compound	symmetry	system	functional	formation energy [eV]
trigonal MgZn$_{5}$Se$_{3}$Te$_{3}$	P3m1	neutral interstitial H (H$_\text{i}$), 36-atom cell, from the pure elements	PET-OMat-S (machine-learned potential)	0.93
M'-yttrium tantalate	P2/c	neutral vacancy on the Y sublattice (VY), 24-atom cell, from the pure elements	MACE-MPA-0 (machine-learned potential)	12.57